Calculated properties

rev-vdW-DF2//r2SCAN+rVV10 gives the etch step (*Si)2(*SiH)SiH + H2O(g) + NH3(g) → (*Si)2(*SiH)Si(OH) + H2(g) + NH3(g) (H2O replacing H, with NH3 as the proton's relay) on Si(100)-(2×1), with one H on each dimer atom (1.18 nm² cell) (remark: not checked against measurements) a ΔEco-ads of the two molecules prior to reaction (negative means binding) of -0.62 eV, a ΔEr from isolated reactants to desorbed products of -0.58 eV, an energy of the adsorbed product state with respect to the separated reactants of -0.94 eV and a co-desorption energy of the two gaseous products of 0.36 eV.
RPBE//r2SCAN+rVV10 predicts that the etch step (*O)Si(CH3)3 + HF(g) + NH3(g) → *OH + NH3(g) + SiF(CH3)3(g) (HF breaking the last Si-O back bond, with NH3 as the proton's relay) on α-cristobalite SiO2(101) surface with 4.9 single silanols/nm² (lateral cell size: 1.63 nm²) (remark: not checked against measurements) has a pre-reaction coadsorption energy of the two molecules (negative values indicate binding) of -0.84 eV and an energy of the separated products relative to the separated reactants for the best site found of -0.52 eV.
rev-vdW-DF2//r2SCAN+rVV10 predicts that the etch step *Ti + *OH + HCl(g) + H2O(g) → *Ti-Cl + H2O(g) + H2O(g) (HCl turning OH into H2O, with H2O as the proton's relay) on hydroxylated anatase TiO2(001), with 4.7 terminal OH per nm² (1.28 nm² cell) (remark: not checked against measurements) has a ΔEco-ads of the two molecules prior to reaction (negative means binding) of -1.10 eV, a ΔEr from isolated reactants to desorbed products of -0.05 eV, an energy of the adsorbed product state with respect to the separated reactants of -1.35 eV and a co-desorption energy of the two gaseous products of 1.30 eV.
HSE06-D3(BJ)//r2SCAN+rVV10 with a ωB97M-V cluster correction gives the etch step (*Ge)2(*GeH)GeF + HF(g) + H2O(g) → (*Ge)(*GeH)GeF2 + *GeH + H2O(g) (HF breaking the Ge-Ge back bond, with H2O as the proton's relay) on Ge(100)-2×1 with the dangling bond of every dimer atom saturated by one H (lateral cell size: 1.28 nm²) (remark: not checked against measurements) a pre-reaction coadsorption energy of the two molecules (negative values indicate binding) of -0.97 eV, a relative energy of the separated products (separated reactants = 0) of 0.08 eV, an energy change on forming the adsorbed products from the separated reactants of -0.37 eV and a desorption energy of the gas-phase product of 0.45 eV.
r2SCAN+rVV10 gives the etch step *Zr + *OH + HF(g) + HF(g) → *Zr-F + HF(g) + H2O(g) (HF turning OH into H2O, with a second HF as the proton's relay) on hydroxylated monoclinic ZrO2(-111), with 4.5 bridging OH per nm² (in-plane supercell area: 1.33 nm2) (remark: not checked against measurements) a ΔEco-ads of the two molecules prior to reaction (negative means binding) of -1.97 eV, a ΔEr from isolated reactants to desorbed products of -0.51 eV, an energy of the adsorbed product state with respect to the separated reactants of -2.50 eV and a co-desorption energy of the two gaseous products of 1.99 eV.
HSE06-D3(BJ)//r2SCAN+rVV10 gives the etch step (*N)2(*NH)SiCl + HF(g) + HF(g) → (*N)2(*NH)SiF + HCl(g) + HF(g) (HF replacing Cl, with a second HF as the proton's relay) on (0001) surface of β-Si3N4 terminated by Cl (6.0 nm⁻²) and NH (6.0 nm⁻²) (lateral cell size: 1.50 nm²) (remark: not checked against measurements) a pre-reaction coadsorption energy of the two molecules (negative values indicate binding) of -0.52 eV, a relative energy of the separated products (separated reactants = 0) of -0.46 eV, an energy change on forming the adsorbed products from the separated reactants of -0.93 eV and an energy to remove the two co-adsorbed product molecules to the gas phase of 0.47 eV.
r2SCAN+rVV10 gives the etch step *Al + *OH + HF(g) + HF(g) → *Al-F + HF(g) + H2O(g) (HF turning OH into H2O, with a second HF as the proton's relay) on amorphous Al2O3 with 7.2 OH per nm² (1.11 nm² cell) (remark: not checked against measurements; one patch of a glass that a learned potential made; other bonds change too; the surface is metastable, as it has a lower form) a ΔEco-ads of the two molecules prior to reaction (negative means binding) of -1.72 eV.
RPBE//r2SCAN+rVV10 predicts that the etch step *Al + *OH + HF(g) + HF(g) → *Al-F + HF(g) + H2O(g) (HF turning OH into H2O, with a second HF as the proton's relay) on AlN(0001) with OH and H2O coadsorbed on first-layer Al at fractional coverages of 0.75 and 0.25, respectively (lateral cell size: 1.00 nm²) (remark: not checked against measurements; other bonds change too; the polar slab has an unscreened field; the surface is metastable, as it has a lower form) has a pre-reaction coadsorption energy of the two molecules (negative values indicate binding) of -0.84 eV, a relative energy of the separated products (separated reactants = 0) of -0.53 eV, an energy change on forming the adsorbed products from the separated reactants of -0.49 eV and an energy to remove the two co-adsorbed product molecules to the gas phase of -0.04 eV.